Calculated properties

crystal & system & method & remark & defect transition level (0/-1) above E$_V$ of In$_{0.5}$Ga$_{0.5}$As [eV] & defect transition level (0/-2) above E$_V$ of In$_{0.5}$Ga$_{0.5}$As [eV] & defect transition level (-1/-2) above E$_V$ of In$_{0.5}$Ga$_{0.5}$As [eV] \\
\hline
an O vacancy near the interface of Al2O3 on As-terminated In0.5Ga0.5As(001) & 1.8 Å into the amorphous Al2O3 from interface 1, the upper As-terminated (001) face of In0.5Ga0.5As against Al2O3 & HSE06 & one site in one model; one charge is only metastable; the glass itself may hold the carrier; this method missed its lab check & 1.23 & 1.06 & 0.90 \\